Calculated properties

Within SCAN+rVV10, a neutral potassium monovacancy (V(K)) (12-fold site) in K₃Cu₂F₇ [I4/mmm] (24-atom supercell) is found to have an electronic density of states near the Fermi level (within about 0.4 eV) of 0.113 states/eV per atom, a spin polarization P close to the Fermi level of -98.97 %, a net magnetic moment of the simulation cell (spin only) of 5 μB and a largest single-site spin moment (m_max) of 0.935 μB.